Computed values

When a shorted capacitor of polar (Pca21) Hf0.5Zr0.5O2 (111) between Ru(0001) electrodes (6 cation planes thick, ordered alloy, hcp Ru strained to fit the film, abrupt single-domain model, polarization counted from cubic fluorite, with Sc in place of all the outermost cations and 1/2 O removed for each outermost cation at its top interface, polarized away from the top interface, at the interface that the polarization points toward) is calculated with r2SCAN+rVV10 (remark: not checked against measurements), the film–electrode spacing, measured from the outermost cations to the first electrode plane is 2.82 Å, the buckling of the first electrode layer is 0.16 Å, the areal Bader charge density of the nearer half of the electrode is -0.66 e/nm², the average net charge on the film's outermost oxygen atoms from Bader analysis is -1.27 e and the greatest out-of-plane protrusion of the film's O atoms past its interfacial cation layer is 0.81 Å.